Computed values

At the r2SCAN+rVV10 level, the reaction Ge-O-H* + Sn(NMe2)4 → Ge-O-Sn(NMe2)3* + HNMe2 (next cycle's ligand exchange; following O-H* + GeCl4 → O-GeCl3* + HCl and then O-GeCl3* + H2O → O-GeCl2(OH)* + HCl and then O-GeCl2(OH)* + H2O → O-GeCl(OH)2* + HCl and then O-GeCl(OH)2* + H2O → O-Ge(OH)3* + HCl; the grafted Ge is bonded to one O of the surface) on (101) surface of α-cristobalite SiO2 with 4.9 Q³ silanols per nm² (1.63 nm² cell) (remark: this method missed its lab check on barriers; a lower path may exist) shows an intrinsic activation energy (adsorbed state to transition state) of 0.40 eV, an E(TS) − E(separated reactants) of -1.25 eV, a reverse barrier height measured from the adsorbed product state of 0.82 eV and an overall barrier for reaction and desorption, taken as the largest uphill energy difference from any earlier to any later state of 0.91 eV. According to rev-vdW-DF2//r2SCAN+rVV10, the etch step (*Ge)2(*GeCl)GeCl + H2O(g) → (*Ge)2GeCl(OH) + *GeHCl (H2O breaking the Ge-Ge dimer bond) on dimerized Ge(100)-(2×1) with one terminal Ge-Cl bond per dimer atom (1.28 nm² cell) (remark: r2SCAN+rVV10 missed its lab check on barriers) has a barrier height ΔE‡ above the adsorbed pre-reaction complex of 1.39 eV and an overall E_a (max. rise from any state to a later state) of 1.39 eV.